First-principles data

Formula & Space group & Case & Functional & Remark & Result \\
\hline
an extra Rh atom in amorphous Si3N4 & - & charge -1, Fermi level at mid-gap, mean over cells' lowest sites & r2SCAN meta-GGA & not checked against measurements; a learned potential made the glass; the guest binds to a flaw of the glass in some cells & solution energy (against bulk Rh) 1.38 eV; solution energy (against a free Rh atom) -4.03 eV \\
low-density amorphous SiO$_2$ & - & one HCl molecule, at one cell's lowest site, centred 3.21 Å from the nearest atom of the undisturbed glass, closest contact H to O 1.95 Å & PBE0-D3(BJ) on r²SCAN+rVV10 geometries & not checked against measurements; the glass is a bond-switching model & solution energy (from the free gas, negative if bound) -0.39 eV \\
TaSi2 & P6222 & Ru on Ta's site & PBEsol on r²SCAN geometries & not checked against measurements & solution energy (against bulk Ru and bulk Ta) 0.71 eV \\
an extra Cu atom in amorphous SiBCN with 8% H & - & charge +1, Fermi level at mid-gap, mean over cells' lowest sites & DD-PBE0 on r²SCAN geometries & not checked against measurements; the glass is a bond-switching model; the guest binds to a flaw of the glass in some cells; the glass settled further in some cells & solution energy (against a free Cu atom) -2.76 eV \\
TiAlN2 & I41/amd & Sn on Ti's site, an ordered alloy & PBEsol on r²SCAN geometries & not checked against measurements & solution energy (against bulk Sn and bulk Ti) 6.26 eV \\
dimolybdenum nitride (Mo$_2$N) & I4$_1$/amd, no. 141 & Cu at an interstitial site (Cu$_{\mathrm{i}}$) & optB86b-vdW on r²SCAN geometries & not checked against measurements; the host's order may not be its lowest; the perfect host can distort, which makes this less sure; a lower, rearranged form of the interstitial may be missing & solution energy (against bulk Cu) 2.73 eV \\
amorphous SiO$_2$ with one OH group per six Si atoms (Si$_{36}$O$_{75}$H$_6$ model) & - & one H2 molecule, at one cell's lowest site, centred 2.58 Å from the nearest atom of the undisturbed glass, closest contact H to H 2.48 Å & r²SCAN on r²SCAN+rVV10 geometries & not checked against measurements; the glass is a bond-switching model & solution energy (from the free gas, negative if bound) -0.04 eV \\
tungsten carbide (WC) & P$\bar{6}$m2, no. 187 & Na at an interstitial site (Na$_{\mathrm{i}}$) & r2SCAN meta-GGA & not checked against measurements & solution energy (against bulk Na) 11.53 eV \\